Computed values

| crystal | space group | functional | remark | result | measured |
|---|---|---|---|---|---|
| LuPt₂Si₂ (lutetium platinum silicide) | I4/mmm | r²SCAN | - | theoretical band gap 0.0 eV | - |
| NdOs₂B₂ (neodymium osmium boride) | Fddd | PET-OMat, Reuss's bound at 300 K (on a structure that the potential relaxed and DFT didn't) | - | Reuss bulk modulus at 300 K by a learned potential 184 GPa | - |
| BaB2C6 | Fmm2 | r2SCAN, quasi-harmonic to first order | - | mean linear thermal expansion at 300 K by r2SCAN 2.7 10⁻⁶/K; mean linear thermal expansion from 300 to 1000 K by r2SCAN 4.0 10⁻⁶/K; mean Grüneisen parameter at 300 K by r2SCAN 0.54; thermal pressure coefficient at 300 K by r2SCAN 0.74 MPa/K | - |
| Hg₂(OH)Cl | Cm | r²SCAN | - | net magnetic moment 0.0 μB/atom | - |
| Li5ZnAlSn | R3m | r²SCAN | - | ratio of the second-greatest to the greatest of the three principal plasma energies 1 | - |
| Sc2H3 | Pn-3m | GGA-PBEsol | - | phonon-limited resistivity at 300 K along the best direction 37.37 μΩ cm; ratio of the highest to the lowest resistivity by direction 1.00; phonon-limited resistivity at 77 K by Ziman's formula 4.66 μΩ cm; rise of the phonon-limited resistivity with temperature at 300 K 0.41 % per K; Drude lifetime of the electrons at 300 K 12.3 fs; plasma energy in PBEsol 3.26 eV | - |
| InSiTe₃ | R-3 | r2SCAN+rVV10 | without LO-TO splitting | highest zone-center phonon frequency 485 cm-1 | - |
| Mg₂RuH₆ (magnesium ruthenium hydride) | Fm-3m | HSE | - | theoretical least direct gap 4.53 eV | - |
| BaPt₂Sb₂ (barium platinum antimonide) | P4/nmm | r2SCAN+rVV10 | - | net magnetic moment 0.0 μB/atom | - |
| Ba₂HgWO₆ (barium mercury tungsten oxide) | I-42m | HSE | - | net magnetic moment 0.0 μB/atom | - |
| ordered Na₀.₅Li₀.₅MgCl₃ | R3 | r²SCAN | - | net magnetic moment 0.0 μB/atom | - |
| lithium strontium germanate | I-42m | r²SCAN | - | static dielectric constant 8 | - |
| La₅ThAl₂ intermetallic | Amm2 | r²SCAN | - | density 6.67 g/cm³; energy above competing phases 39 meV/atom; cohesive energy 4.31 eV/atom; states at Fermi level 1.20 per eV per atom | - |
| BiTaOF₆ | P2₁/m | r²SCAN | - | net magnetic moment 0.0 μB/atom | - |
| CaBe2P2 | P-3m1 | r²SCAN | - | mean electron effective mass 0.45 m_e | - |
| Ru₂BeSi (ruthenium beryllium silicide) | Fm-3m | r²SCAN | - | volume 12 Å³/atom | - |
| platinum monoboride | P-3m1 | GGA-PBE | - | formation energy -0.2 eV/atom | - |
| ThAgSbO | P4/nmm | r2SCAN with spin-orbit coupling | - | band gap by r2SCAN with spin-orbit coupling 0.00 eV; topological band gap by r2SCAN 0.00 eV | - |
| Ga₂PSCl | Pmn2₁ | r2SCAN+D4 | or more | hole mass in the heaviest direction 50 mₑ | - |
| VNiB₂ (vanadium nickel boride) | Pnma | a learned potential, on a structure that the potential relaxed and DFT didn't | - | volume by a learned potential, on a structure that it relaxed and DFT didn't 8.61 Å³ per atom; formation energy by a learned potential, on a structure that it relaxed and DFT didn't -0.495 eV per atom; energy above rivals by a learned potential, on a structure that it relaxed and DFT didn't 101 meV per atom | - |
| NaLuCl₄ (sodium lutetium chloride) | I-42m | r2SCAN+rVV10 | - | volume 27 Å³/atom | - |
| TmHg intermetallic | Pm-3m | PBEsol, quasi-harmonic to first order | - | mean linear thermal expansion at 300 K by PBEsol 12.8 10⁻⁶/K; mean linear thermal expansion from 300 to 1000 K by PBEsol 12.7 10⁻⁶/K; mean Grüneisen parameter at 300 K by PBEsol 1.70 | - |
| antimony sulfochloride | P2₁/m | r2SCAN+D4 | - | density 3.69 g/cm³; energy above competing phases 67 meV/atom | - |
| CuSe₃Br | Pmna | HSE | - | theoretical band gap 1.8 eV | CuSe3Br (phase not stated): optical gap 2.0 eV (single crystal, 298 K, approximate value, spectral reflectance) |